Sr2Au2Ge3 (P21/m); hybrid DFT (HSE06); density of states within about 0.4 eV of the Fermi level 0.265 states/eV per atom
N5Ti2VZr2 (R-3m, #166), neutral missing Ti atom, 40-atom supercell; DFT (LDA); density of states within about 0.4 eV of the Fermi level 0.406 states/eV per atom
PRh4Si (R-3m, #166), Sb replacing P, 1/4 substitution; BEEF-vdW; density of states within about 0.4 eV of the Fermi level 0.601 states/eV per atom
Mg2Mo3O8 (P63mc), Ga substituting for Mg (6-fold site), 1 in 4; DFT-PBEsol (remark: doubtful: this method may have relaxed the cell to another structure than the given one); density of states within about 0.4 eV of the Fermi level 0.259 states/eV per atom
Au4Ba3Pd4 (I-42m, #121); hybrid DFT (HSE06); density of states within about 0.4 eV of the Fermi level 0.133 states/eV per atom
Al2Sn4Sr3 (C2/m, #12); MS2; density of states within about 0.4 eV of the Fermi level 0.201 states/eV per atom
Ba5Bi2P (P-1, #2); hybrid DFT (HSE06); density of states within about 0.4 eV of the Fermi level 0.503 states/eV per atom
Al3AsB4N6 (R3m, #160); SCAN; density of states within about 0.4 eV of the Fermi level 0.053 states/eV per atom
Pd3PtP2Te6 (P-3m1); r²SCAN+D3(BJ)-ATM; density of states within about 0.4 eV of the Fermi level 0.364 states/eV per atom; energy of mixing from Pd2PTe3 and Pt2PTe3 in the P-3m1 structure 7.290 meV/atom
HfCoIn5 (P4/mmm), neutral Co-on-In antisite (12-fold site), 28-atom cell; hybrid DFT (HSE06); density of states within about 0.4 eV of the Fermi level 0.322 states/eV per atom; spin polarisation near the Fermi level -1.70 %; net spin moment of the cell 5.749 μB; largest spin moment on one atom 1.966 μB
Ga5N3P2 (R3m, #160); DFT (r2SCAN); density of states within about 0.4 eV of the Fermi level 0.043 states/eV per atom
Mg5Sc4 (I4/mmm), neutral Mg vacancy (next to 8 Mg and 4 Sc), 27-atom cell; DFT-PBEsol (remark: doubtful: the average over energy may be far from the value at the Fermi level itself, and can even change the other way); density of states within about 0.4 eV of the Fermi level 1.004 states/eV per atom
Ge4InLa2Pt3 (P-4m2, #115), neutral La-on-Pt antisite defect (4-fold site), 30-atom supercell; AM05; density of states within about 0.4 eV of the Fermi level 0.411 states/eV per atom
Al5RhY (P4/mmm, #123); DFT (LDA) (remark: doubtful); density of states within about 0.4 eV of the Fermi level 0.251 states/eV per atom
Al5Ga (P-3m1, #164), Pb replacing Ga, 1/4 substitution; MS2; density of states within about 0.4 eV of the Fermi level 0.417 states/eV per atom
F6LiRb2V (Fm-3m, #225), Ni replacing vanadium, 1/4 substitution; DFT-PBEsol (remark: doubtful: the average over energy may be far from the value at the Fermi level itself, and can even change the other way); density of states within about 0.4 eV of the Fermi level 0.331 states/eV per atom